DFT results

According to DFT (r2SCAN), a trigonal Ti2WSiC4(11-20) slab (P3m1, no. 156) (8.1 Å film) has a work function Φ of 3.98 eV.